First-principles data

| Crystal | Space group | System | Functional | Remark | Initial-state O 1s binding-energy shift from the perfect crystal (one atom 3.1 Å from the defect's centre) [eV] | Initial-state O 1s binding-energy shift from the perfect crystal (one atom 3.4 Å from the defect's centre) [eV] | Initial-state O 1s binding-energy shift from the perfect crystal (one atom 3.7 Å from the defect's centre) [eV] | Initial-state O 1s binding-energy shift from the perfect crystal (one atom 3.8 Å from the defect's centre) [eV] | Initial-state O 1s binding-energy shift from the perfect crystal (one atom 3.9 Å from the defect's centre) [eV] | Initial-state O 1s binding-energy shift from the perfect crystal (one atom 4.3 Å from the defect's centre) [eV] |
|---|---|---|---|---|---|---|---|---|---|---|
| monoclinic hafnium oxide | P2$_{1}$/c, no. 14 | Si–Lu complex (Si$_{\mathrm{Hf}}$–Lu$_{\mathrm{Hf}}$), charge -1 | DFT (r2SCAN) | such values missed their lab check | -0.71 | -0.32 | -0.97 | -0.35 | -0.15 | -0.79 |